Computed values

Compound  Symmetry  Case  Theory  Surface energy per unit area [J/m2]
rhombohedral La₂MgNi₉  R3m  (011̄2) face  DFT (r2SCAN)  1.63
tetragonal Pd₅Rh₄  I4/mmm  (3 0 1) face  DFT (r2SCAN)  1.79
rhombohedral CuRb₃Te₂  R3̄c  (011̄2) face  r2SCAN+rVV10  0.26
ZrBi  Cmcm  (010) surface  r2SCAN+D4  0.80
orthorhombic NPtTi₃  Cmcm  (0 1 1) face  DFT (r2SCAN)  2.16
alumotantite (aluminum tantalate)  -  (0 1 0) face  r2SCAN+rVV10  1.63
gamma-sulfur trioxide trimer  Pna2₁  (0 2 1) face  r2SCAN+rVV10  0.14
cubic AlFeRh₂  Fm3̄m  (3 3 1) face  DFT (r2SCAN)  2.30
tetragonal AlCu₈  I4/mmm  (1 0 1) face  DFT (r2SCAN)  1.80
hexagonal Ba₁₀Ge₇O₃  P6̄m2  (101̄1) face  DFT (r2SCAN)  0.61
hexagonal AsBa₃P₂  P6̄2m  (101̄1) face  r2SCAN+rVV10  0.71
B2 GaRu  Pm3̄m  (2 2 1) face  DFT (r2SCAN)  2.15
Rb2HgSnTe4  I-42m  (211) surface  DFT (r2SCAN)  0.24
monoclinic Ba₂Cu₂S₃  C2/m  (1 0 1̄) face  DFT (r2SCAN)  0.42
Mg2HgTe3  Imm2  (130) surface  DFT (r2SCAN)  0.36
Bi3SbTe2  C2/c  (131) surface  r2SCAN+rVV10  0.40
monoclinic Cu₂GeS₃SeZn  Cm  (0 1 0) face  DFT (r2SCAN)  0.55
La2MoO6  I41/acd  (102) surface  DFT (r2SCAN)  0.80
Hf4ZrC4  P-1  (110) surface  DFT (r2SCAN)  2.57
monoclinic bismuth diselenide  C2/m  (3 1 2̄) face  r2SCAN+rVV10  0.45
CuAl2-type NiTa₂  I4/mcm  (0 0 1) face, spin polarisation off  DFT (r2SCAN)  2.95
orthorhombic GaPr₃Si₃  Imm2  (1 1 2) face  DFT (r2SCAN)  0.99
orthorhombic BiSb₂Se₄  Cmcm  (0 0 1) face, a different cut  r2SCAN+rVV10  0.29
RbReO4  I41/a  (213) surface  r2SCAN+rVV10  0.34